DFT results

Calculations on CrPd6Al [Cmmm] with r2SCAN yield an E_form of -0.38 eV/atom.

Calculations on monoclinic BaMnSe3 [C2/c] with r2SCAN+rVV10 yield an E_form of -1.36 eV/atom.

Calculations on orthorhombic CaPdAu [Imma] with r2SCAN yield an E_form of -0.75 eV/atom.

With r2SCAN, we obtain for tetragonal FeNi12Pt3 [P4/mmm] an E_form of -0.09 eV/atom.

With r2SCAN, we obtain for orthorhombic Ti3Ir2Cu [Cmmm] an E_form of -0.70 eV/atom.

With r2SCAN+rVV10, we obtain for triclinic NaPuH2Br8 [P-1] an E_form of -1.00 eV/atom.

With r2SCAN, we obtain for KFeScS3 [P21/m] an E_form of -1.54 eV/atom.

Calculations on tetragonal MnCoSn4 [I4/m] with r2SCAN yield an E_form of 0.07 eV/atom.

Calculations on trigonal Na5Os3O12 [P31m] with r2SCAN yield an E_form of -1.46 eV/atom.

With r2SCAN, we obtain for SrP5 [P21] an E_form of -0.49 eV/atom.

With r2SCAN, we obtain for orthorhombic CaSn2O5 [Cmcm] an E_form of -2.17 eV/atom.

With r2SCAN+rVV10, we obtain for Rb3Bi2NpTe6 [C2/m] an E_form of -0.96 eV/atom.

With r2SCAN+rVV10, we obtain for C7H4O3S [P21/c] an E_form of -0.34 eV/atom.

With r2SCAN+rVV10, we obtain for Hg3ZrS2Cl6 [P21/c] an E_form of -1.26 eV/atom.

With r2SCAN+rVV10, we obtain for monoclinic Rb2CeAg2Te4 [C2/m] an E_form of -1.03 eV/atom.

With r2SCAN, we obtain for rhombohedral RbCeON [R3m] an E_form of -1.89 eV/atom.

With r2SCAN, we obtain for trigonal HgZnS2 [P3m1] an E_form of -0.56 eV/atom.

With r2SCAN+U, we obtain for Li2SrNpBr8 [P-1] an E_form of -1.83 eV/atom.

With r2SCAN, we obtain for monoclinic Ba2Ni2Ga [C2/c] an E_form of -0.13 eV/atom.

Calculations on orthorhombic C7H8ClNOZn [P2_12_12_1] with r2SCAN+rVV10 yield an E_form of -0.30 eV/atom.

Calculations on tetragonal TiTa3Mo2 [P4/mmm] with r2SCAN yield an E_form of -0.10 eV/atom.

Calculations on monoclinic MgSc2HfN4 [P2/m] with r2SCAN yield an E_form of -1.90 eV/atom.

Calculations on orthorhombic Nb2PtAu2 [Immm] with r2SCAN yield an E_form of -0.35 eV/atom.

With r2SCAN, we obtain for rhombohedral Ba3Mg8Zn [R3m] an E_form of 0.02 eV/atom.